First-principles data

cubic boron nitride, vacancy-C pair (VB–CB), charge 0, spin 1, about Cs symmetry; DD-PBE0 on HSE06 geometries; total spin-up minus spin-down population of the B atoms -0.03 electrons; total spin-up minus spin-down population of the C atoms 0.00 electrons; total spin-up minus spin-down population of the N atoms 2.03 electrons
HfSiO4 (I41/amd), B on Si's site next to P on Si's site, charge +1, spin 1/2, about Cs symmetry; PBEsol on HSE06 geometries; total spin-up minus spin-down population of the B atoms -0.01 electrons; total spin-up minus spin-down population of the Hf atoms -0.02 electrons; total spin-up minus spin-down population of the O atoms 1.04 electrons; total spin-up minus spin-down population of the P atoms 0.00 electrons; total spin-up minus spin-down population of the Si atoms 0.00 electrons
MgO (magnesium oxide) (Fm-3m), F-B pair (FO–BMg), charge +1, spin 1/2, about Cs symmetry; PBEsol on HSE06 geometries; total spin-up minus spin-down population of the B atoms 0.55 electrons; total spin-up minus spin-down population of the F atoms 0.05 electrons; total spin-up minus spin-down population of the Mg atoms 0.12 electrons; total spin-up minus spin-down population of the O atoms 0.29 electrons
wurtzite GaN (P63mc), B on Ga's site next to In on Ga's site, charge +1, spin 1/2, about C1 symmetry; r²SCAN on HSE06 geometries; total spin-up minus spin-down population of the B atoms 0.00 electrons; total spin-up minus spin-down population of the Ga atoms -0.02 electrons; total spin-up minus spin-down population of the In atoms 0.00 electrons; total spin-up minus spin-down population of the N atoms 1.02 electrons
diamond-cubic germanium (Fd-3m), S-B pair (SGe–BGe), at the measured lattice, charge 0, spin 1/2, about Cs symmetry; PBEsol on HSE06 geometries; total spin-up minus spin-down population of the B atoms 0.03 electrons; total spin-up minus spin-down population of the Ge atoms 0.89 electrons; total spin-up minus spin-down population of the S atoms 0.08 electrons